{"formula": "monoclinic C7H3NO4Pb", "sg": "P2_1/c", "case": "(10-1) surface, top layer H (out of OH2), then O (out of CO), CH, C, O, a half-occupied layer of Pb2C4, O, C (out of CO), C, OH (out of OH2) and N, from the bulk band edges", "xc": "HSE06 hybrid DFT", "electron affinity χ [eV]": 2.72}